First-principles data

Within WC, gallium orthoniobate (#216) (remark: without LO-TO splitting) is found to have a highest-frequency Γ mode without LO–TO splitting of 1006 cm^-1. Within DFT-PBEsol, CaMg2CdO4 (#65) is found to have a Hill-averaged shear modulus GH of 76.75 GPa, a Young's modulus E in the Hill approximation of 194.5 GPa, a highest zone-center phonon frequency of the computed cell of 563.6 cm^-1, an alloy formation enthalpy from the Cmmm parent compounds Mg3CdO4 and Ca3CdO4 of 92.59 meV atom⁻¹, a Voigt-Reuss-Hill Poisson ratio ν_VRH of 0.267 and an isotropic aggregate VP of 7.136 km s⁻¹. NbRh3Ge2 (#123) was studied in SevenNet-0 (machine-learned potential), where its lowest zone-center optical phonon frequency (negative if imaginary) equals -48.97 cm^-1. Within DFT-PBEsol, NiPtAl2 (#225) is found to have a lowest zone-center optical phonon frequency (negative if imaginary) of 120.8 cm^-1, an electron-phonon coupling constant λ of 0.565 and an electron MFP at 300 K of 13.06 nm. Within PET-OMAD-S (machine-learned potential), L12 TiIr3 (#221) (2 GPa) is found to have a lowest zone-center optical phonon frequency (negative if imaginary) of 133.1 cm^-1. Within optPBE-vdW, Ta2NbWAg2 (#65) is found to have a theoretical bandgap energy of 0.0 eV. Within HISS, Ir4Bi4TeSe3 (R3) is found to have a theoretical smallest valence-to-conduction band gap at the same k-point of 1.833 eV, a reciprocal of the direction-averaged inverse hole effective mass of 0.274 m_e, a Hill-averaged shear modulus GH of 87.97 GPa, a Young's modulus E in the Hill approximation of 217.6 GPa, an elastic constant C11 of 255.8 GPa and an elastic constant C12 of 82.37 GPa. Within PBEsol+SOC, HfPt5 (#65) is found to have a density of states within about 0.2 eV of the Fermi energy of 0.706 states/eV per atom. AlB2-type zirconium boride (#191) (uniaxial ε_[1-100] = -2.4%, ε⊥ = 0) was studied in hybrid DFT (HSE06), where its density of states within about 0.2 eV of the Fermi energy equals 0.080 states/eV per atom, its energy relative to the unstrained structure equals 11.86 meV atom⁻¹ and its uniaxial stress σ (positive in tension) equals -15.93 GPa. CuPtF6 (#148) (under uniaxial strain of +1% in the [0001] direction) was studied in MS1, where its density of states within about 0.2 eV of the Fermi energy equals 0.615 states/eV per atom, its spin polarization P close to the Fermi level equals -100 % and its highest spin moment of any atom equals 0.808 μ_B. Within hybrid DFT (HSE06), Pd5Si (#155) is found to have a formation energy from the elements of -0.4 eV per atom. Pb2P2Te5 (P-3m1) was studied in DFT (LDA), where its Hill-averaged shear modulus GH equals 33.58 GPa, its Young's modulus E in the Hill approximation equals 83.03 GPa, its elastic constant C11 equals 103.0 GPa, its elastic constant C12 equals 22.81 GPa, its elastic constant C13 equals 38.70 GPa and its elastic constant C33 equals 68.92 GPa.